Computed values

compound & symmetry & case & functional & typical distance from Mg to the nearest Mg [Å] & typical distance from Mg to the nearest Al [Å] & typical distance from Al to the nearest Al [Å] \\
\hline
cubic Al & Fm-3m & random substitution of aluminum by magnesium, 12.0 defects per 100 lattice sites & DFT-PBEsol & 2.92 & 2.87 & 2.83 \\